Crystal & Symmetry & Case & Method & Remark & Result \\
\hline
Ca2Rh6B & Fm-3m & - & r²SCAN & - & cell volume per atom 15.0 A^3/atom \\
BaAuIn2Ge & I4mm & (100) surface, 7.0 Å film & HSE06 & - & theoretical band-gap energy 0.00 eV \\
In7GaSe5S3 & Pm & - & rVV10 & - & ΔEf -0.53 eV atom⁻¹ \\
YSc4 & I4/mmm & (110) surface, 4.7 Å film & LDA & doubtful: it includes the strain energy of another functional's geometry & surface energy per unit area 1.14 J m-2 \\
MgPt2Ga & P63/mmc & neutral Mg vacancy, 32-atom cell, from the pure elements & PBEsol & doubtful & ΔEf 3.17 eV \\
InSnI3 & Cmcm & iodine-site selenium (SeI) (site 2 of 2), 1 in 18 & MACE-MPA-0 (machine-learned potential) & - & ΔE_sub 0.69 eV \\
NaZnSO4F & C2/c & oxygen-site nitrogen (NO) (site 2 of 2), 1 in 16 & LDA & - & total spin magnetic moment of the cell 1 Bohr magnetons; largest atomic spin magnetic moment 0.795 Bohr magnetons \\
IrPtGe2 & P21/m & - & BLYP & - & electronic DOS in a window of about ±0.2 eV centered on the Fermi energy 0.168 states/eV per atom \\